Simulation summary

We ran r²SCAN+U on Fe1 Hf1 O6 Ta1 in P4_2nm and found that its average atomic basin volume of iron from Bader analysis is 7.7 Å³, its average atomic basin volume of hafnium from Bader analysis is 9.9 Å³, its average atomic basin volume of tantalum from Bader analysis is 9.0 Å³ and its average atomic basin volume of oxygen from Bader analysis is 13.0 Å³.
We ran r²SCAN on Eu2 La1 O6 Ta1 in C2/m and found that its electron effective mass along the b axis is 0.59 m_e, its electron effective mass at 3° from the c axis is 0.67 m_e and its electron effective mass at 3° from the normal to the bc plane is 1.2 m_e.
When Pu1 Rh3 in Pm-3m is calculated with r²SCAN, the Pu 6d partial density of states at the Fermi level per eV per Pu atom is 0.35, the Pu 5f partial density of states at the Fermi level per eV per Pu atom is 0.36 and the Rh 4d partial density of states at the Fermi level per eV per Rh atom is 0.74.
When Ag1 Br1 Cl3 Rb2 in Amm2 is calculated with r²SCAN+rVV10, the electron DOS mass m_de is 10 m_e, the conduction-band effective DOS at 300 K is 8.2e+20 per cm³, the ΔE to next CB (same spin) is 2.97 eV, the valence-band hole effective mass is 4.5 m_e, the density-of-states mass m_d* for holes is 9.7 m_e and the effective density of states in the valence band at 300 K is 7.6e+20 per cm³.
We ran r²SCAN+rVV10 on Cl6 Cs2 Sr1 Zn1 in Fm-3m and found that its nearest-neighbour Zn–Cl distance is 2.45 Å, its nearest-neighbour Sr–Cl distance is 2.82 Å and its nearest-neighbour Cs–Cl distance is 3.73 Å.
We ran r²SCAN+U on Sr2MnReO6 in P21/c and found that its logarithmic derivative of the magnetic moment with respect to volume is 0.43 and its bulk modulus B is 136 GPa.
When Ag9 Mg3 Y2 in C222 is calculated with r²SCAN, the imaginary part of the interband dielectric function at 0.5 eV is 92, the imaginary part of the interband dielectric function at 0.75 eV is 48, the imaginary part of the interband dielectric function at 1 eV is 43, the imaginary part of the interband dielectric function at 1.25 eV is 33, the imaginary part of the interband dielectric function at 1.5 eV is 23 and the imaginary part of the interband dielectric function at 2 eV is 9.5.
When TaZnAl4 in Pmmm is calculated with r²SCAN, the smallest aluminum–aluminum separation d_min is 2.70 Å, the nearest-neighbour Zn–Al distance is 2.72 Å and the nearest-neighbour Ta–Al distance is 2.76 Å.